crystal	system	functional	avg. d(Mo–O_carboxyl) [Å]	mean bond length ⟨Mo–O_oxo⟩ [Å]	average Mo–OH₂ bond length [Å]	number of hydrogen bonds donated to outer-sphere water molecules	no. of H-bonds accepted from outer H₂O
[MoO2(C3H2O4)(C3H3O4)(H2O)]⁻ dissolved in water	octahedral, singlet, ligand bound by 3 carboxyl O, protonated at carboxyl O; ligand, in any protonation state: malonate	B3LYP-D4/C-PCM with 12 explicit outer waters	2.030	1.707	2.310	1	7